Calculated properties

interstitial Ge in amorphous La2O3 (q = +4, average of the lowest-energy sites of the cells) was studied in r2SCAN meta-GGA (remark: a learned potential made the glass), where its Bader charge of Ge equals 2.38 e and its net spin moment equals 0.0 μB.